Calculated properties

reaction 1/2 [RhCl(CO)2]2(g) + 1/6 (CH3)2NNH2(g) → Rh(s) + 1/3 HCN(g) + 2 CO(g) + HCl(g); optB88-vdW//rev-vdW-DF2 (remark: this method missed its lab check, putting depositions too far uphill); reaction free energy with each gas at 1 bar (200 °C): 0.13 eV; reaction free energy with each gas at 1 bar (300 °C): -0.25 eV; reaction free energy with each gas at 1 bar (400 °C): -0.61 eV
tantalum monophosphide (TaP) (space group I4₁md, #109), freestanding 1.83 nm (100) film, 11 atomic layers, 300 K, current along [010]; RPBE on rescaled r2SCAN geometries (remark: not checked against measurements; functionals differ widely on its moments); ballistic conductance per width (Fermi level shifted by -0.2 eV): 6.25 G₀/nm; ballistic conductance per width (Fermi level shifted by -0.1 eV): 5.63 G₀/nm; ballistic conductance per width (Fermi level shifted by +0.1 eV): 3.68 G₀/nm; ballistic conductance per width (Fermi level shifted by +0.2 eV): 4.19 G₀/nm
hafnium zirconate (HfZrO₄) (space group Pc, #7), vacancy-W pair (VHf–WHf), polar orthorhombic phase, Hf and Zr in alternate (001) planes, charge -3, spin 1/2, about C1 symmetry, nucleus: Zr with 7 O at 1.94 to 2.46 Å, 3.87 Å from the atom with the most spin; HSE06; net spin on the atom (in its Voronoi cell): 0.003 electrons; net s spin on the atom (in its PAW sphere): 0.001 electrons; net d spin on the atom (in its PAW sphere): 0.002 electrons
Si₂H₆* dissociation to SiH₃SiH₂* + H* on the Ru/Si termination of CsCl-type RuSi(110), Cl-precovered at 7.2 nm⁻², 0.97 nm² cell; optB88-vdW//rev-vdW-DF2 (remark: the same calculation in rev-vdW-DF2 missed its lab check on clean surfaces' barriers; the surface itself rearranges; the layer rearranges into a higher form than its reference, and a lower one may exist); activation barrier from the adsorbed reactant: 0.82 eV; energy of the transition state less that on the clean surface, both relative to the gas: 1.14 eV
a-Ga₂O₃, O atom (bonded to 3 Ga at 1.83 to 2.00 Å), defect-free, quenched sample 8; r2SCAN with semicore states (remark: such values missed their lab check; a learned potential made the glass); quadrupole coupling C_Q of ¹⁷O: 5.49 MHz
Si–N bond-breaking reaction between HF and SiF₃-NHSiH₃ (silicon nitride in the cluster approximation) under aqueous conditions, 2 further explicit waters, etchant at 1 mol/L, associative path; PBE0-D3(BJ)/SMD//B3LYP-D4 (remark: this method missed its lab check; rough, as its top isn't a saddle; ωB97M-V's Si-N barriers are far below those from measured etch rates); Gibbs energy barrier at 25 °C (largest rise from the reactants or any minimum reached first): 41.8 kJ/mol; log10 of the Eyring rate per bond in s⁻¹ (25 °C, 1 mol/L of etchant): 5.5
initially bare Si(100), with buckled dimers (p(2×2)), after adsorbing 13.5 N per nm², reaction NH3(g) → N(surface) + 3/2 H2(g), 1.18 nm² cell; HSE06//r2SCAN+rVV10 (remark: r2SCAN+rVV10 missed its lab check on metals; a rebuilt layer, which a real surface needn't reach); mean reaction energy (from zero up to this coverage): -0.38 eV
amorphous Si₃N₄ bearing fluorine and NH in a rearranged geometry, one impact of a neutral 15 eV Ar atom, incident along the normal, on a line that passes 1.77 Å from H 0.7 Å above the top and 1.30 Å from N at the top, slab at 0 K, depths below the host's highest atom, negative above it; r2SCAN molecular dynamics (remark: one trajectory, not a mean; a learned potential made the glass); kinetic energy of the slab (at 236.8 fs): 4.58 eV
rearranged, initially bare monoclinic ZrO₂(001) surface at an adsorbed HF coverage of 11.2 nm⁻², removal of one surface atom as H2O(g), 1.07 nm² cell; r2SCAN+rVV10 (remark: not checked against measurements; a rebuilt layer, which a real surface needn't reach; an upper bound); removal energy (at the easiest site found, with any ligands taken from the surface): 1.03 eV
the reaction W(CH3)6* → W(CH3)5* + CH3* on Si-terminated tetragonal WSi2(112) precovered with 7.2 H per nm², 1.24 nm² cell; r2SCAN+rVV10//rev-vdW-DF2 (remark: the same calculation in rev-vdW-DF2 missed its lab check on clean surfaces' barriers); activation barrier from the adsorbed reactant: 0.81 eV; energy of the transition state less that on the clean surface, both relative to the gas: 0.68 eV
short-circuited Mo(110)/Hf₀.₅Zr₀.₅O₂(001)/Mo(110) capacitor with a polar Pca2_1 film, 8 cation planes thick, ordered alloy, bcc Mo strained to fit the film, abrupt single-domain model, polarization counted from cubic fluorite, polarized from bottom to top, with one O vacancy between cation planes 7 and 8 from the bottom, on a site that is threefold in the bulk, one per 79 Å², neutral cell; LDA on r2SCAN+rVV10 geometries (remark: not checked against measurements); vacancy formation energy (relative to O2 at 0 K, uncorrected): 6.05 eV
aqueous-phase scission of the scandium–oxygen bond in ScCl₂(H₂O)-OSc(OH)₂(H₂O) (a molecular model for Sc₂O₃) by HCl, 3 further explicit waters, etchant at 1 mol/L, its parts already together, a path on which the metal first binds the new group; ωB97M-V/SMD//B3LYP-D4 (remark: this method missed its lab check; the change with temperature is unreliable; the metal has fewer neighbors than in many solids, so may react far more easily than its film; the metal may hold too few waters; ωB97M-V's barriers on metals are below measured ones; forms with a further bridge, which can be much lower, were left out); Gibbs energy barrier at 80 °C (largest rise from the reactants or any minimum reached first): 62.6 kJ/mol; log10 of the Eyring rate per bond in s⁻¹ (80 °C, 1 mol/L of preassociated etchant): 3.6